Simulation summary

formula	symmetry	method	average DOS within approximately ±0.2 eV of the Fermi level [states/eV per atom]	G_VRH [GPa]	Hill Young's modulus EH [GPa]	νH	longitudinal acoustic velocity (polycrystalline average) [km s⁻¹]	aggregate shear-wave velocity VS [km s⁻¹]
Zr3FeCu	C2/m	GGA-PBEsol	0.969	23.78	66.79	0.404	4.500	1.803